First-principles data

At the LDA level, Pb2InGa3O8 (R-3m) (remark: doubtful: it includes the strain energy of another functional's geometry) shows an energy of mixing ΔE_mix (reference states: PbIn2O4 and PbGa2O4, both in space group Fd-3m) of -11.16 meV per atom.